Computed values

We ran DFT (r2SCAN) on AgAu2Sn in F-43m and found that its density of states within about 0.2 eV of the Fermi level is 0.264 states/eV per atom and its mean Fermi velocity is 9.894 10⁵ m/s.
When Cu₂InGaO₄ in P-3m1, no. 164 is calculated with hybrid DFT (HSE06), the calculated band gap is 1.83 eV.
We ran DFT (PBEsol) on lutetium scandate (LuScO₃) in P3m1, no. 156 and found that its lattice constant a is 3.468 Å, its lattice constant c is 5.642 Å, its density is 7.569 g/cm³ and its mean distance to the nearest neighbour is 2.146 Å.
We ran rSCAN on Ga₃Al₂As₂Sb₃ in R3m, no. 160 and found that its calculated band gap is 0.37 eV.
We ran DFT (PBEsol) on wurtzite cadmium sulphide (biaxially strained by +2.4% in the (0001) plane) and found that its lowest optical phonon at the zone centre (negative if imaginary) is 42.87 cm⁻¹.
We ran PBE0@PBE on Cd₃SSe₂ in I-4m2, no. 119 and found that its calculated smallest direct gap is 2.246 eV.
When Hf₄Ti₃N₇ in R-3m, no. 166 (+4.5% strain applied along the [0001] axis) is calculated with DFT (r2SCAN), the mean transverse strain is -1.206 %.
When hexagonal GST (-2% strain applied along the [11-20] axis) is calculated with rev-vdW-DF2, the energy relative to the unstrained cell is 2.464 meV/atom and the uniaxial stress, positive in tension is -1.326 GPa.